Compound  Symmetry  System  Functional  Remark  Result
2H-AlN  -  Ge_Al–V_N, charge -1, spin 1/2, about Cs symmetry, nucleus: Al with 4 N at 1.86 to 1.90 Å, 5.27 Å from the atom with the most spin, mean of 2 alike  hybrid DFT (HSE06)  this charge is never the stable one; the sign means little, as η is near 1  ²⁷Al nuclear quadrupole coupling constant (NQCC) 2.27 MHz; η_EFG 0.97
α-Al₂O₃  R-3c  Nb_Al defect, charge -1, spin 3/2, about C3 symmetry, nucleus: Al with 6 O at 1.79 to 2.01 Å, 3.24 Å from the atom with the most spin, mean of 3 alike  hybrid DFT (HSE06)  -  ²⁷Al nuclear quadrupole coupling constant (NQCC) -5.32 MHz; η_EFG 0.59; Voronoi atomic spin population ρ 0.006 electrons; atomic s spin population ρs (PAW sphere) 0.001 electrons; p-projected spin magnetization within the atom's PAW sphere 0.001 electrons; d-orbital spin population in the atom's PAW sphere 0.002 electrons